Calculated properties

formula	system	functional	remark	result
gaseous InH	name: indium monohydride	binary-encounter-Bethe (BEB) theory on G0W0 levels//ωB97X-D3(BJ)	not checked against measurements	total ionisation cross section σ$_{ion}$ for 8 eV electrons 0.00661 Å²; total ionisation cross section σ$_{ion}$ for 10 eV electrons 0.674 Å²; total ionisation cross section σ$_{ion}$ for 12 eV electrons 1.28 Å²; total ionisation cross section σ$_{ion}$ for 15 eV electrons 2.20 Å²; total ionisation cross section σ$_{ion}$ for 20 eV electrons 3.34 Å²; total ionisation cross section σ$_{ion}$ for 30 eV electrons 4.57 Å²
gaseous Nb(NMe2)	name: (dimethylamido)niobium	binary-encounter-Bethe (BEB) theory on G0W0 levels//ωB97X-D3(BJ)	not checked against measurements	total ionisation cross section σ$_{ion}$ for 8 eV electrons 1.12 Å²; total ionisation cross section σ$_{ion}$ for 10 eV electrons 2.74 Å²; total ionisation cross section σ$_{ion}$ for 12 eV electrons 4.24 Å²; total ionisation cross section σ$_{ion}$ for 15 eV electrons 6.33 Å²; total ionisation cross section σ$_{ion}$ for 20 eV electrons 9.69 Å²; total ionisation cross section σ$_{ion}$ for 30 eV electrons 13.8 Å²
gaseous GaMe2(NMe3)	name: dimethyl(trimethylamine)gallium	binary-encounter-Bethe (BEB) theory on G0W0 levels//ωB97X-D3(BJ)	not checked against measurements	total ionisation cross section σ$_{ion}$ for 8 eV electrons 0.571 Å²; total ionisation cross section σ$_{ion}$ for 10 eV electrons 1.20 Å²; total ionisation cross section σ$_{ion}$ for 12 eV electrons 2.09 Å²; total ionisation cross section σ$_{ion}$ for 15 eV electrons 4.18 Å²; total ionisation cross section σ$_{ion}$ for 20 eV electrons 8.92 Å²; total ionisation cross section σ$_{ion}$ for 30 eV electrons 15.6 Å²
gaseous ZrCpCl	name: chloro(cyclopentadienyl)zirconium	binary-encounter-Bethe (BEB) theory on G0W0 levels//ωB97X-D3(BJ)	not checked against measurements	total ionisation cross section σ$_{ion}$ for 8 eV electrons 0.567 Å²; total ionisation cross section σ$_{ion}$ for 10 eV electrons 1.42 Å²; total ionisation cross section σ$_{ion}$ for 12 eV electrons 2.90 Å²; total ionisation cross section σ$_{ion}$ for 15 eV electrons 5.74 Å²; total ionisation cross section σ$_{ion}$ for 20 eV electrons 10.3 Å²; total ionisation cross section σ$_{ion}$ for 30 eV electrons 16.3 Å²
gaseous SePh2	name: diphenylselenium	binary-encounter-Bethe (BEB) theory on Hartree-Fock orbitals with an ωB97M-V threshold	not checked against measurements	total ionisation cross section σ$_{ion}$ for 8 eV electrons 0.0769 Å²; total ionisation cross section σ$_{ion}$ for 10 eV electrons 0.966 Å²; total ionisation cross section σ$_{ion}$ for 12 eV electrons 2.76 Å²; total ionisation cross section σ$_{ion}$ for 15 eV electrons 5.88 Å²; total ionisation cross section σ$_{ion}$ for 20 eV electrons 11.7 Å²; total ionisation cross section σ$_{ion}$ for 30 eV electrons 20.4 Å²
gaseous Co(allyl)	name: (allyl)cobalt	binary-encounter-Bethe (BEB) theory on G0W0 levels//ωB97X-D3(BJ)	not checked against measurements	total ionisation cross section σ$_{ion}$ for 8 eV electrons 0.242 Å²; total ionisation cross section σ$_{ion}$ for 10 eV electrons 0.930 Å²; total ionisation cross section σ$_{ion}$ for 12 eV electrons 1.77 Å²; total ionisation cross section σ$_{ion}$ for 15 eV electrons 3.38 Å²; total ionisation cross section σ$_{ion}$ for 20 eV electrons 6.08 Å²; total ionisation cross section σ$_{ion}$ for 30 eV electrons 9.83 Å²
gaseous Fe(PF3)	name: (trifluorophosphine)iron	binary-encounter-Bethe (BEB) theory on Hartree-Fock orbitals with an ωB97M-V threshold	not checked against measurements; a ground state's spin is unsure	total ionisation cross section σ$_{ion}$ for 8 eV electrons 0.507 Å²; total ionisation cross section σ$_{ion}$ for 10 eV electrons 1.18 Å²
gaseous CoF(iPr-amd)	name: (N,N'-diisopropylacetamidinato)fluorocobalt	binary-encounter-Bethe (BEB) theory on Hartree-Fock orbitals with an ωB97M-V threshold	not checked against measurements; its ionization threshold is unsure	total ionisation cross section σ$_{ion}$ for 8 eV electrons 0.00962 Å²; total ionisation cross section σ$_{ion}$ for 10 eV electrons 0.248 Å²; total ionisation cross section σ$_{ion}$ for 12 eV electrons 0.648 Å²; total ionisation cross section σ$_{ion}$ for 15 eV electrons 2.17 Å²; total ionisation cross section σ$_{ion}$ for 20 eV electrons 7.24 Å²; total ionisation cross section σ$_{ion}$ for 30 eV electrons 15.7 Å²